Calculated properties

1. tetragonal Nb2WMo (space group P4/mmm, #123), point defect C_i^×, 32 atoms per supercell, pure elements as reference: SOGGA (remark: doubtful: it includes the strain energy of another functional's geometry) formation energy -0.06 eV
2. monoclinic YSc2Hf3N6 (space group C2/m, #12), point defect V_Hf^× (site 2 of 2), 36 atoms per supercell, pure elements as reference: MACE-MPA-0 (machine-learned potential) formation energy 3.26 eV
3. trigonal Pb6S3Se2Te (space group P-3m1, #164), point defect V_Se^×, 36 atoms per supercell, pure elements as reference: PET-OMat-S (machine-learned potential) formation energy 2.04 eV
4. MgCuSi (space group P31m), neutral Mg-on-Si antisite (next to 3 Cu and 6 Mg), 27-atom cell, from the pure elements: LAK (remark: doubtful: it includes the strain energy of another functional's geometry) formation energy 0.79 eV
5. monoclinic ZrTi2O6 (space group C2, #5), point defect V_Zr^×, 36 atoms per supercell, pure elements as reference: GGA-PBEsol formation energy 15.07 eV
6. cubic Li3TaO4 (space group I-43m, #217), point defect V_O^× (next to 5 Li and 1 Ta), 32 atoms per supercell, pure elements as reference: LAK (remark: doubtful: it includes the strain energy of another functional's geometry) formation energy 7.27 eV
7. Ge3Si3N8 (space group P-6), neutral F interstitial, 28-atom cell, from the pure elements: SevenNet-0 (machine-learned potential) formation energy -0.73 eV
8. monoclinic Ga2AlAs3 (space group P21, #4), point defect V_As^× (next to 1 Al and 3 Ga), 72 atoms per supercell, pure elements as reference: GGA-PBEsol (remark: doubtful) formation energy 3.20 eV
9. monoclinic LiAgBi2Se4 (space group P2/m, #10), point defect V_Bi^× (site 2 of 2), 32 atoms per supercell, pure elements as reference: MACE-MPA-0+D3(BJ) (machine-learned potential) formation energy 2.38 eV
10. ZrTiCSe (space group P63mc), neutral Ti interstitial, 32-atom cell, from the pure elements: HSE (remark: doubtful: it includes the strain energy of another functional's geometry) formation energy 4.15 eV
11. Ca3PtGa3Sn2 (space group P31m), neutral Sn-on-Ga antisite, 27-atom cell, from the pure elements: PET-OMat-S (machine-learned potential) formation energy 0.02 eV
12. tetragonal Ca2MgPt4Sn3 (space group P-4m2, #115), point defect Sn_Ca^×, 30 atoms per supercell, pure elements as reference: HSE (remark: doubtful: it includes the strain energy of another functional's geometry) formation energy 2.45 eV
13. triclinic ScSbSeTe2 (space group P1, #1), point defect Te_Sb^× (site 2 of 3), 30 atoms per supercell, pure elements as reference: optB88-vdW (remark: doubtful: it includes the strain energy of another functional's geometry) formation energy 0.98 eV
14. In2Ga2Se3Te, point defect V_Se^× (site 3 of 3) in a sheet, 32 atoms per supercell, pure elements as reference: r2SCAN+D4+SOC (remark: doubtful: it includes the strain energy of another functional's geometry) formation energy 2.41 eV
15. tetragonal ScFe4Si2 (space group P42/mnm, #136), point defect Fe_Si^×, 28 atoms per supercell, pure elements as reference: GGA-PBEsol formation energy 2.31 eV
16. orthorhombic Hf5Ti5Ge6 (space group Amm2, #38), point defect V_Hf^× (next to 5 Ge, 5 Hf and 5 Ti), 32 atoms per supercell, pure elements as reference: GGA-PBEsol formation energy 3.34 eV
17. tetragonal MgSc2RuC (space group P4/mmm, #123), point defect V_Sc^×, 30 atoms per supercell, pure elements as reference: HSE (remark: doubtful: it includes the strain energy of another functional's geometry) formation energy 3.25 eV
18. tetragonal HfZrO4 (space group I41md, #109), point defect Cu_i^×, 24 atoms per supercell, pure elements as reference: HSE formation energy 5.71 eV
19. triclinic Zn2SSe (space group P1, #1), point defect Se_S^× (site 2 of 3), 36 atoms per supercell, pure elements as reference: GGA-PBEsol formation energy 0.29 eV
20. monoclinic Lu4B3C4 (space group P2/m, #10), point defect V_Lu^× (11-fold site), 44 atoms per supercell, pure elements as reference: PET-OMAD-S (machine-learned potential) formation energy 5.64 eV
21. tetragonal Mg4Ag3In (space group P4/mmm, #123), point defect V_Ag^× (site 2 of 3), 64 atoms per supercell, pure elements as reference: r2SCAN+SOC (remark: doubtful: it includes the strain energy of another functional's geometry) formation energy 0.65 eV
22. Ti8C3N5 (space group P-1), neutral N vacancy (site 1 of 3), 32-atom cell, from the pure elements: GGA-PBEsol formation energy 2.91 eV
23. tetragonal ScPdGa5 (space group P4/mmm, #123), point defect V_Pd^×, 28 atoms per supercell, pure elements as reference: r2SCAN+rVV10 formation energy 1.72 eV
24. hexagonal Ca2AgZn2P3 (space group P63/mmc, #194), point defect P_Zn^×, 48 atoms per supercell, pure elements as reference: r²SCAN formation energy 2.71 eV
25. orthorhombic CdHgZnS3 (space group Pmm2, #25), point defect Cd_Zn^× (site 1 of 2), 24 atoms per supercell, pure elements as reference: PET-OMAD-S (machine-learned potential) formation energy 0.44 eV
26. HfMoSb4 (space group Cm), neutral Sb vacancy (next to 1 Hf, 2 Mo and 3 Sb), 48-atom cell, from the pure elements: r2SCAN+D3(BJ) formation energy 2.21 eV
27. tetragonal Ca5Pd4Au (space group P4/mmm, #123), point defect V_Ca^× (site 2 of 3), 40 atoms per supercell, pure elements as reference: r²SCAN formation energy 2.63 eV
28. V5Ga3 (space group I-4m2), neutral H interstitial, 32-atom cell, V-rich: WC (remark: doubtful: it includes the strain energy of another functional's geometry) formation energy 0.12 eV
29. tetragonal Ag2ZnCl4 (space group I-4, #82), point defect V_Ag^× (site 1 of 2), 35 atoms per supercell, pure elements as reference: PET-OMat-S+D3(BJ) (machine-learned potential) formation energy 0.50 eV
30. rhombohedral Ca2RhIn3 (space group R-3m, #166), point defect In_Rh^×, 24 atoms per supercell, pure elements as reference: SevenNet-0 (machine-learned potential) (remark: doubtful: the cell, or its vacuum, may be too small for this result) formation energy 0.51 eV
31. Ca2Pd3Sb4 (space group I4/mmm), neutral Ca vacancy (12-fold site), 36-atom cell, from the pure elements: SevenNet-0 (machine-learned potential) formation energy 2.59 eV
32. triclinic Pb2Se5 (space group P1, #1), point defect Pb_i^×, Pb-rich limit, 35-atom supercell: GGA-PBEsol formation energy -0.11 eV